Simulation summary

ZB gallium arsenide, interstitial Li atom next to antisite Ga on the As sublattice, charge -1, C3v symmetry, local vibrational mode: the highest of 3, mainly a stretch of Ga-Li by HSE06 at r²SCAN's lattice → vibrational wavenumber in the harmonic approximation using a cell with 64 sites and a single k point 409 cm-1